First-principles data

Formula & Symmetry & Case & Method & Rough share of the projected density of states at the Fermi level (on W) [%] & Rough share of the projected density of states at the Fermi level (on Hf) [%] \\
\hline
cubic W & Im-3m & randomly distributed Hf_W substitutional defects, defect-to-lattice-site ratio 12.0:100 & r2SCAN on PBEsol geometries & 87 & 13 \\